First-principles data

With PBEsol0, we obtain for C20H12Cl2N4O4 (No. 9) a computed Eg of 3.07 eV.
Calculations on C28H30O2S2 (No. 2) (4 GPa) with r2SCAN+rVV10 yield a computed Eg of 0.53 eV.
With AM05, we obtain for Ag5Al4 (No. 2) a computed Eg of 0.00 eV.
Calculations on Ta2NbW5 (Cmmm) with DFT-HSE06 yield a computed Eg of 0.00 eV.
Calculations on B2PAs (No. 156) (biaxially strained by +2.4% in the (0001) plane, cell otherwise fixed) with DFT (LDA) yield a computed Eg of 0.91 eV.
With MS1, we obtain for nine-layer rhombohedral BaRuO3 (biaxially strained by +2% in the (0001) plane, cell otherwise fixed) a computed Eg of 0.00 eV.
With DFT-HSE06, we obtain for AgVI4 (C2) a computed Eg of 2.47 eV.
Calculations on AlBN2 (No. 156) with DFT (LDA) yield a computed Eg of 2.01 eV.
Calculations on Mo4CoGaS8 (No. 216) with DFT-HSE06 yield a computed Eg of 0.00 eV.
With DFT (LDA), we obtain for HfZr3S3Se5 (Cm) (at 8 GPa) a computed Eg of 0.00 eV.
With TPSS, we obtain for TaMoRu3Co3 (No. 115) (under +1.5% shear between [100] and [001]) a computed Eg of 0.00 eV.
With DFT-PBEsol, we obtain for La2AsBi (No. 123) (at the lattice parameters of Y2AsBi) a computed Eg of 0.00 eV.
With TASK, we obtain for Ga3Al2As2Sb3 (No. 119) a computed Eg of 1.04 eV.
With GLLB-SC, we obtain for SnIBr2 (No. 12) ((001)-plane biaxial strain: -1%) a computed Eg of 3.40 eV.
Calculations on Mg3Zn2CdSe3Te3 (No. 8) with TM yield a computed Eg of 1.60 eV.
Calculations on Pd8Mn (No. 139) with DFT-HSE06 yield a computed Eg of 0.00 eV.
With vdW-DF2, we obtain for ScO2 (No. 225) a computed Eg of 0.00 eV.
Calculations on Y2RePt3Si4 (P-4m2) (+3% biaxial strain in the (001) plane) with DFT-HSE06 yield a computed Eg of 0.00 eV.
Calculations on MnNiGe (P63/mmc) (spins 90° spiral) with DFT-PBEsol yield a computed Eg of 0.00 eV.
Calculations on Ti2MnIn (No. 123) (4 GPa) with DFT (LDA) yield a computed Eg of 0.00 eV.
Calculations on TaNO2F6 (No. 12) (1 GPa) with HSE06+D3 yield a computed Eg of 6.08 eV.
With GW (G₀W₀@PBE), we obtain for cinnabar-type HgSe a computed Eg of 1.40 eV. Measurements on HgSe (F-43m) find a band gap of 0.0 eV (zero-gap material).
Calculations on β-NiZn (No. 221) with PBEsol+DMFT yield a computed Eg of 0.00 eV.
With HSE06+D3(BJ), we obtain for Ti2S3Se (No. 6) (remark: doubtful) a computed Eg of 0.28 eV.